First-principles data

A (110) slab of GdRhSi (Pnma) (d_slab = 7.3 Å) was studied in HSE06 hybrid DFT, where its work function Φ equals 3.5 eV.
The (010) surface of W2NiB2 (Immm) (6.8 Å film) was studied in HSE06 hybrid DFT (remark: doubtful), where its work function Φ equals 5.0 eV.
Within r2SCAN meta-GGA, a (110) film of MnPd4Cu4 (about 11 Å thick (on the ordered crystal's own axes), with Ag for the outermost Cu) is found to have a work function Φ of 4.7 eV.
A (100)-oriented film of BiCaPd (roughly 11 angstroms thick, using the ordered phase's crystallographic axes, outermost bismuth atoms replaced by zinc) was studied in r2SCAN meta-GGA, where its work function Φ equals 3.5 eV.